rev-vdW-DF2 predicts that the elementary step CHC* + O* → C2* + OH* on Co(0001) (remark: this method missed its lab check) has an activation energy E_a (reference: reactants adsorbed separately) of 1.54 eV.

a mean-field microkinetic model on rev-vdW-DF2 (worse than guessing on published processes) gives the RuH₂(PF₃)₄/Si₂H₆ thermal ALD process for RuSi on Ru/Si-terminated RuSi(110) (CsCl structure) (doses: 10 Pa for 2 s then 100 Pa for 10 s, with 5 s purges) (remark: this model missed its lab check; growth from the precursor alone may be false; unlimited, CVD-like growth from an endless supply of gas, off the film's composition) a net GPC (Ru, 200 °C) of 1.4 atoms/nm² and a net GPC (Si, 200 °C) of 2.1 atoms/nm².

HSE06 (partly with r2SCAN force constants) + T-matrix and Boltzmann transport gives a carbon-on-gallium substitution in zinc-blende gallium monoarsenide (charge state +1, free-carrier scattering neglected, defect concentration 1 × 10²⁰ cm⁻³) (remark: the same calculation in r2SCAN missed its lab check on dopants that give free carriers) a lattice thermal conductivity κ_L at 300 K in the mass-only approximation for defect scattering of 38.2 W/m-K.

PBE0-D3(BJ)/SMD//B3LYP-D4 gives the aqueous cleavage of the Al-O bond of Al(OH)2(H2O)-OAl(OH)2(H2O) (a cluster model of Al2O3) by Cl⁻ (3 further explicit waters, etchant at 1 mol/L, a path on which the metal first binds the new group) (remark: this method missed its lab check; includes the metal's uptake of water; the metal may hold too few waters; forms with a further bridge, which can be much lower, were left out) a Gibbs free energy of the reactant complex relative to the separated reactants at 25 °C of -14.7 kJ mol⁻¹, a ΔG of TS1 for Al-Cl bond formation at 25 °C with respect to the separate reactants of 8.1 kJ mol⁻¹, a Gibbs free energy change from the separated reactants to the bond-intact intermediate bearing a new non-water ligand on the metal center at 25 °C of -0.1 kJ mol⁻¹, a ΔG‡(TS2) with respect to the separated reactants for Al–O bond scission at 25 °C of 32.8 kJ mol⁻¹ and a relative Gibbs energy of the post-reaction complex (25 °C, separated reactants as zero) of 11.1 kJ mol⁻¹.

PBEsol ΔSCF on r2SCAN+rVV10 geometries predicts that a surface Ni atom (bonded to 6 Si; 2.0 Å below the surface's top heavy atom; one of 4 alike) of pristine (010) facet of Pnma NiSi (smallest lattice constant b) (remark: its lab check passed, but had no case like this; the thin slab distorts; the surface is metastable, as it has a lower form) has a ΔBE(Ni 2p3/2) vs. the substrate peak of -0.17 eV.

r²SCAN gives a Zn atom (bonded to 4 O; 1.66 Å from the defect) at an O vacancy (charge +2; the missing O was bonded to 1 In, 1 Ga and 1 Zn; nearest metals Zn at 1.7 Å, In at 2.3 Å, Ga at 2.3 Å, Ga at 3.3 Å and Zn at 3.5 Å) in underdense amorphous InGaZnO₄ of density 4.75 g/cm³ (remark: such values missed their lab check; a learned potential made the glass) a ⁶⁷Zn NMR quadrupolar coupling parameter C_Q of -24.4 MHz and an electric-field-gradient (EFG) asymmetry η of 0.44.

rev-vdW-DF2 gives the reaction Ti(NH3)Br4* → Ti(NH3)Br3* + Br* on N/Ti-terminated TiN(100) (remark: this method puts whole depositions too far uphill) a ΔE_rxn (species adsorbed separately) of 0.53 eV.

r²SCAN predicts that a silver-on-nitrogen substitution in orthorhombic molybdenum mononitride (Pnma) (remark: not checked against measurements; the perfect host can distort, which makes this less sure) has an Ag impurity formation energy, referenced to bulk Ag and N₂ of 8.04 eV.

r2SCAN+rVV10 gives the band of the O-H stretch of hydrogen-bonded OH bonded to Si (2 modes per cell) at the reacting site before the step Hf-O-H* + HfCl4 → Hf-O-HfCl3* + HCl (earlier: HfCl4 binds at O-H and loses Cl as HCl, then H2O replaces the grafted group's Cl with OH, releasing HCl (three times)) on (101)-oriented alpha-cristobalite SiO₂ with 4.9 Q3 Si-OH surface sites per nm² (1.6 nm² supercell) a d_avg of the bonds involved in the stretching mode of 0.983 Å, a Cartesian interatomic force constant along the bond of 39.5 eV/Å² and a hydrogen-to-oxygen distance in the hydrogen bond of 1.77 Å.

CCSD(T) with measured sublimation enthalpies and rev-vdW-DF2's formation energy of the solid predicts that the reaction TiCpCl3(g) + 4 Al(CH3)3(g) + 13/2 H2(g) → Al3Ti(s) + AlCl3(g) + CpH(g) + 12 CH4(g) has a ΔH_298K for the reaction of -7.16 eV.

HSE06 on r2SCAN geometries predicts that an additional zinc atom in the amorphous AlN matrix (0 charge state, average over supercells) (remark: not checked against measurements; a learned potential made the glass; a lower path may be missing; charge or spin leaves the guest in some cells) has a migration barrier over 10 Å from the lowest-energy site of 2.94 eV.

r²SCAN gives cleavage through a sheet of Sb on Si sites in the (111) plane of Si (Fd-3m) (1.95 Sb per nm² or 1 per 4 primitive cells of the plane, neutral cell, cut between atomic planes 2.36 Å apart) (remark: not checked against measurements) a change in work of separation per Sb solute atom vs. the undoped crystal, without surface relaxation of -1.63 eV, a peak tensile stress in unrelaxed cleavage of 19.0 GPa and a change in peak cohesive stress (σ_max − σ_max,pure)/σ_max,pure of -14.5 %.